First-principles data

When orthorhombic Sr₂InGaO₅ in Cmc2₁, #36 is calculated with r²SCAN, the energy separation between the two highest valence bands is 0.12 eV.
When orthorhombic NdAuAs₂ in Pnma, #62 is calculated with r²SCAN (remark: metallic, and in good metals electrons carry most of the heat), the bulk-to-shear modulus ratio is 1.84, the v_l is 3.67 km s⁻¹, the shear sound velocity is 2.06 km s⁻¹, the mean sound velocity v_m is 2.29 km s⁻¹, the Debye temperature is 244 K and the κ_ph,min is 0.55 W/m-K.
We ran HSE06 on monoclinic K₂NaInBr₆ in P2₁/c, #14 and found that its theoretical bandgap energy is 3.83 eV.
We ran r²SCAN+U on rhombohedral BiCrO₃ (bismuth chromite) in R3c, #161 and found that its electron effective mass in the ab plane is 0.59 m0 and its m_e* along c is 0.50 m0.
When orthorhombic BaZn₂Ga in Amm2, #38 is calculated with r²SCAN, the lightness (L*) is 77, the CIELAB a* is 2, the b* is -2 and the CIELAB chroma C* is 3.
We ran r²SCAN+U on triclinic Mn₂Fe₃Cr(PO₄)₆ in P1, #1 and found that its mean Mn Bader volume is 10.2 Å³, its mean Fe Bader volume is 7.5 Å³, its mean Cr Bader volume is 6.8 Å³, its mean P Bader volume is 2.8 Å³ and its mean O Bader volume is 15.1 Å³.
When tetragonal YMg₄Pd₁₅ in P4/mmm, #123 is calculated with r²SCAN, the resistivity–mean free path product along the worst axis is 15.3 ×10⁻¹⁶ Ω m².
We ran r²SCAN on hexagonal CaRh₃Sn₂ in P6mm, #183 and found that its density of states at the Fermi level is 0.45 per eV per atom.